Computed values

We ran PET-OMat-S (machine-learned potential) on ordered MoSe0.75Te1.25 (P3m1, trigonal) (remark: doubtful: it includes the strain energy of another functional's geometry) and found that its formation energy is -0.40 eV per atom.